GGA-PBEsol predicts that a (100) film of La3GeN (about 10 Å thick (on the ordered crystal's own axes), with Gd for the outermost La) has an average DOS within approximately ±0.2 eV of the Fermi level of 0.921 states/eV per atom, a near-E_F spin polarization of -7.19 % and a maximum local spin moment of 6.686 μB.
r²SCAN gives the (001) surface of LaPd2Au (Pmma) (6.8 Å film) an average DOS within approximately ±0.2 eV of the Fermi level of 0.527 states/eV per atom.